BeLi2SnS4 (space group I-4) | PBEsol | stiffness matrix element C13 40.64 GPa | stiffness matrix element C33 62.88 GPa | stiffness matrix element C44 33.58 GPa | VRH Poisson's ratio 0.297 | longitudinal wave velocity of the polycrystalline aggregate 5.101 km s⁻¹ | speed of sound (shear waves, polycrystal) 2.743 km s⁻¹
Rb2Mg2AsBi (space group P4mm) | PBEsol | stiffness matrix element C13 12.42 GPa | stiffness matrix element C33 30.62 GPa | stiffness matrix element C44 10.41 GPa | VRH Poisson's ratio 0.228 | longitudinal wave velocity of the polycrystalline aggregate 3.071 km s⁻¹ | speed of sound (shear waves, polycrystal) 1.823 km s⁻¹
CaRuAl2 (space group P4/mmm) | SOGGA11 | stiffness matrix element C13 37.03 GPa | stiffness matrix element C33 103.4 GPa | stiffness matrix element C44 51.39 GPa | VRH Poisson's ratio 0.205 | longitudinal wave velocity of the polycrystalline aggregate 5.780 km s⁻¹ | speed of sound (shear waves, polycrystal) 3.520 km s⁻¹
ordered In$_{0.5}$Ga$_{0.125}$Al$_{0.375}$P (space group P$\bar{4}$m2, #115) | PBEsol | stiffness matrix element C13 58.97 GPa | stiffness matrix element C33 108.6 GPa | stiffness matrix element C44 50.20 GPa | VRH Poisson's ratio 0.283 | empirically predicted hardness H$_{V}$ 5.825 GPa | longitudinal wave velocity of the polycrystalline aggregate 5.708 km s⁻¹
Ca$_{2}$Rh intermetallic (space group I4/mmm, #139) | PBEsol | stiffness matrix element C13 17.57 GPa | stiffness matrix element C33 37.51 GPa | stiffness matrix element C44 13.39 GPa | isotropically averaged Drude plasma energy 4.766 eV | Drude plasma frequency for light polarized in the basal plane 4.729 eV | c-axis Drude plasma frequency 4.839 eV
Cd3MgS2Se2 (space group P3m1) | PBEsol | stiffness matrix element C13 40.01 GPa | stiffness matrix element C33 85.08 GPa | stiffness matrix element C44 13.44 GPa | VRH Poisson's ratio 0.369 | longitudinal wave velocity of the polycrystalline aggregate 4.026 km s⁻¹ | speed of sound (shear waves, polycrystal) 1.835 km s⁻¹
Al$_{2}$CO (space group I$\bar{4}$2d, #122) | PBEsol | stiffness matrix element C13 120.9 GPa | stiffness matrix element C33 264.1 GPa | stiffness matrix element C44 121.4 GPa | VRH Poisson's ratio 0.290
hafnium zirconium tin sulfide (HfZrSnS$_{6}$) (space group P312, #149) | HSE06+D3(BJ) | stiffness matrix element C13 13.27 GPa | stiffness matrix element C33 47.64 GPa | stiffness matrix element C44 12.90 GPa | VRH Poisson's ratio 0.242